Calculated properties

compound & space group & system & theory & result \\
\hline
AuLa$_{2}$CaSr & P4/mmm, #123 & - & r²SCAN & density 4.809 g/cm³; mean distance to the nearest neighbour 3.208 Å; lattice constant a 5.926 Å; lattice constant c 5.924 Å; mean distance from the Au site to its 6 nearest neighbours 2.963 Å \\
Zn$_{2}$MgO$_{3}$ & I4/mmm, #139 & ε$_{biax}$ = -1.6% in the (001) plane & GGA-PBEsol & volume 9.5 Å³ per atom \\
As2SSe2 & R-3m & +3% biaxial strain in the (0001) plane, other dimensions held & vdW-DF-cx & calculated smallest direct gap 0.161 eV \\
BiRbK$_{2}$F$_{6}$ & R3, #146 & - & r²SCAN & energy of formation -2.83 eV per atom \\
Ga$_{2}$V$_{2}$Y & I4/mmm, #139 & - & HSE & density of states within about 0.2 eV of the Fermi level 0.738 states/eV per atom \\
ordered Ga$_{0.25}$Al$_{0.75}$N & P$\bar{4}$3m, #215 & ε$_{biax}$ = +1.5% in the (001) plane & r²SCAN & lowest optical phonon at the zone centre (negative if imaginary) 247.4 cm⁻¹; mean lattice thermal conductivity at 300 K 116.5 W/(m K); lattice thermal conductivity across the c axis at 300 K 117.3 W/(m K); lattice thermal conductivity along the c axis at 300 K 115.0 W/(m K); mean lattice thermal conductivity at 300 K with a single isotope of each element 121.9 W/(m K) \\
Mg2HfTiO6 & R3 & +0.75% uniaxial strain along [0001] & SevenNet-0 (machine-learned potential) & volume 11.1 Å³ per atom \\
Hg$_{3}$Mg$_{3}$Se$_{4}$Te$_{2}$ & P3m1, #156 & - & r²SCAN & lowest optical phonon at the zone centre (negative if imaginary) 15.36 cm⁻¹ \\